Simulation summary

We ran r2SCAN ΔSCF on r2SCAN+rVV10 geometries on a C atom (in C2H6In; bonded to 3 H and In; one of 2 alike) of the adsorbed product of the step N-H* + InMe3 → N-InMe2* + CH4 on fully NH-covered TiN(111), with NH on the N sites that continue the bulk lattice (adsorbate coverage of 1.08 per nm²) (remark: not checked against measurements; an idealized termination; the product may have lower forms) and found that its initial-state part of the C 1s shift (relative to C bonded to 3 H and In in gaseous InMe3, after adding the adsorbate-free surface's work function) is -0.72 eV. When a C atom (bonded to O, and to Hf of the surface) of intact adsorbed CO on clean (-111)-oriented monoclinic HfO2 surface (adsorbate coverage of 0.76 per nm²) is calculated with r2SCAN ΔSCF on r2SCAN+rVV10 geometries (remark: not checked against measurements), the C 1s CLS in the initial-state approximation, relative to C bonded to O in isolated CO molecules is 1.13 eV.